{"formula": "C dangling bond back-bonded to three Si atoms near the interface of SiO2 on the polar faces of 4H-SiC (model 3)", "case": "0.8 Å into the 4H-SiC from interface 2, the C face, (000-1), of 4H-SiC against SiO2, total charge +1, reaction: C-H + H on an anion → bare C + H2", "xc": "HSE", "remark": "one path at one site in one model; an end point may not be fully relaxed; this method missed its lab check", "forward reaction barrier [eV]": 2.51, "reverse activation energy [eV]": 0.20, "EFS − EIS [eV]": 2.30}
{"formula": "RhAl", "sg": "Pm-3m", "case": "Ni migration by the vacancy mechanism, on Rh's site, paired with a vacancy of Rh", "xc": "optB86b-vdW on r2SCAN geometries", "remark": "not checked against measurements", "vacancy–solute binding energy, positive for attraction [eV]": 0.12}
{"formula": "low quartz (silica)", "case": "Re(Si), charge +2, spin 1/2, about C2 symmetry, nucleus: O with 1 Si at 1.72 Å and 1 Re at 1.77 Å, 1.77 Å from the atom with the most spin, mean of 2 alike", "xc": "HSE", "spin-up minus spin-down p occupation in the atom's PAW sphere [electrons]": 0.041}
{"formula": "the gas-phase protolysis MoHCp2I + HI → MoCp2I2 + H2", "xc": "transition-state theory with Eckart tunneling on PW6B95-D3(BJ)//ωB97X-D3(BJ)", "remark": "the same calculation in ωB97M-V missed its lab check on rates", "base-10 logarithm of the limiting high-pressure rate constant k∞ in cm³ molecule⁻¹ s⁻¹ at 100 °C": -24.8, "base-10 logarithm of the limiting high-pressure rate constant k∞ in cm³ molecule⁻¹ s⁻¹ at 200 °C": -22.3, "base-10 logarithm of the limiting high-pressure rate constant k∞ in cm³ molecule⁻¹ s⁻¹ at 300 °C": -20.6, "base-10 logarithm of the limiting high-pressure rate constant k∞ in cm³ molecule⁻¹ s⁻¹ at 400 °C": -19.4}
{"formula": "Ir(cod)Cp adsorbed on Ir(211)", "case": "cod: 1,5-cyclooctadiene", "xc": "optB88-vdW//rev-vdW-DF2", "remark": "the same calculation in rev-vdW-DF2 missed its lab check on binding energies; an adsorbate's ring lies on the surface, and has nearly left its metal", "adsorption free energy in the harmonic approximation at 200 °C and 10 Pa [eV]": -2.47, "adsorption free energy in the harmonic approximation at 300 °C and 10 Pa [eV]": -2.16, "adsorption free energy in the harmonic approximation at 400 °C and 10 Pa [eV]": -1.85}
{"formula": "gaseous AsMe2(NCO)", "case": "name: (isocyanato)dimethylarsine", "xc": "G0W0@ωB97X-D3(BJ)//ωB97X-D3(BJ)", "binding energy of occupied level 1 counted down from the HOMO, degenerate levels counted once [eV]": 9.3, "binding energy of occupied level 2 counted down from the HOMO, degenerate levels counted once [eV]": 10.5, "binding energy of occupied level 3 counted down from the HOMO, degenerate levels counted once [eV]": 11.8, "binding energy of occupied level 4 counted down from the HOMO, degenerate levels counted once [eV]": 12.3, "binding energy of occupied level 5 counted down from the HOMO, degenerate levels counted once [eV]": 14.1, "binding energy of occupied level 6 counted down from the HOMO, degenerate levels counted once [eV]": 14.5}
{"formula": "3C-silicon carbide", "case": "nearest-neighbor B(Si)–P(Si) pair, 3C polytype, charge 0, Cs symmetry", "xc": "r²SCAN", "average P–C bond length over 4 bonds to the defect P [Å]": 1.830, "average B–C bond length over 3 bonds to the defect B [Å]": 1.757, "net integrated spin magnetization [Bohr magnetons]": 0}
{"formula": "adsorbed Sb monomer on the p(2×2) buckled-dimer phase of clean Si(100)", "xc": "transition-state theory on rev-vdW-DF2 with r2SCAN+rVV10's prefactor", "remark": "the same calculation in r2SCAN+rVV10 missed its lab check on barriers; the search for paths was incomplete; the adatom is metastable, as it's lower once it enters or rearranges the surface", "adatom hop rate per path along the easy diffusion direction at 25 °C [s⁻¹]": 1.1e+06, "adatom hop rate per path along the easy diffusion direction at 100 °C [s⁻¹]": 1.9e+07, "adatom hop rate per path along the easy diffusion direction at 250 °C [s⁻¹]": 5.1e+08, "adatom hop rate per path along the easy diffusion direction at 400 °C [s⁻¹]": 3.2e+09}
{"formula": "an O vacancy with added NH near the interface of Al2O3 on GaN(0001)", "case": "0.8 Å into the amorphous Al2O3 from interface 1, the Ga face, (0001), of GaN against Al2O3", "xc": "TASK", "remark": "one site in one model; shallow levels aren't counted", "charge state stable throughout the band gap of GaN [e]": 0.00}
{"formula": "amorphous In-Ga-Zn-O (In:Ga:Zn = 10:1:1)", "case": "O atom (bonded to 3 In; 3.79 Å from the defect) at interstitial H (charge +1; as a hydroxyl; nearest metals In at 2.5 Å, In at 2.6 Å, In at 2.6 Å, In at 2.7 Å and In at 3.2 Å)", "xc": "LAK on r2SCAN geometries", "remark": "such values missed their lab check; a learned potential made the glass", "C_Q(¹⁷O) [MHz]": 4.83}
{"formula": "niobium monocarbide", "sg": "Fm-3m", "case": "vacancy-mediated migration of titanium, on Nb's site, paired with a vacancy of Nb", "xc": "optB86b-vdW on r2SCAN geometries", "remark": "the same calculation in r2SCAN missed its lab check", "Ea for diffusion at constant cv [eV]": 5.15}
{"formula": "trimethylindium (TMIn) adsorbed on a bare Au(111) slab", "case": "coverage 0.86 per nm², reacted: split into InC2H6 (on Au) and CH3 (on Au), 1 In-C bond opened", "xc": "vdW-DF2", "remark": "the same calculation in r2SCAN+rVV10 missed its lab check; the real surface's reconstruction is left out; other products may be lower", "E_ads for reactive adsorption from the gas phase (negative if exothermic) [eV]": -1.03}
{"formula": "hydroxylated m-HfO2(-111) with terminal and bridging OH coverages of 2.3 and 2.3 nm⁻²", "case": "Cl atom (bonded to Si, and to Hf of the surface; Cl-Si 2.30 Å, Cl-surface Hf 2.69 Å) of intact adsorbed SiMeCl3, coverage 0.76 per nm²", "xc": "HSE06 ΔSCF on r2SCAN+rVV10 geometries", "remark": "not checked against measurements; at best metastable, as a reacted form is lower", "core-level Cl 2p3/2 binding-energy shift (relative to Cl bonded to Si in gaseous SiMeCl3) [eV]": -2.26}
{"formula": "GaN:Be,Hf (12.5 and 12.5 cat%, respectively), layered hexagonal structure with the layers fixed flat", "case": "stress-free, one quasi-random Ga36Be6Hf6N48 cell", "xc": "HSE06 on r2SCAN+rVV10 geometries", "remark": "not checked against measurements", "energy above the wurtzite phase [meV per formula unit]": 321.7}
{"formula": "amorphous In-Ga-Zn oxide (In:Ga:Zn = 3:1:2)", "case": "O atom (bonded to 3 In and 1 Zn; 3.84 Å from the defect) at interstitial H (charge +1; as a hydroxyl; nearest metals Zn at 2.5 Å, In at 2.5 Å, In at 2.8 Å, In at 2.9 Å and Ga at 2.9 Å)", "xc": "r²SCAN", "remark": "not checked against measurements; a learned potential made the glass; without the cell's charged background, about 0.2 eV higher per unit of positive charge; with the core hole its sign may differ", "initial-state oxygen 1s core-electron binding energy minus its mean value in the film without defects [eV]": 0.04, "O 1s binding energy shift in the initial-state approximation, relative to the same atom without the defect [eV]": 0.15}
{"formula": "a-Si3N4 with 4.3 NH2/nm² and 4.3 NH/nm²", "case": "etch step (*N)3Si(OH) + H2O(g) → (*N)2Si(OH)2 + *NH (H2O breaking the Si-N back bond), at the Si that starts bonded to O at 1.65, N at 1.74, N at 1.75 and N at 1.77 Å, whose 1.77 Å bond breaks, 1.16 nm² cell", "xc": "r2SCAN+rVV10", "remark": "this method missed its lab check on barriers; a lower path may exist; its edge-sharing tetrahedra may be unusually reactive; one patch of a glass that a learned potential made; one site of one small amorphous model; the surface is metastable, as it has a lower form", "activation barrier relative to the adsorbed reactants [eV]": 2.26, "transition-state energy relative to the separated reactants [eV]": 1.60, "reverse activation energy [eV]": 1.03}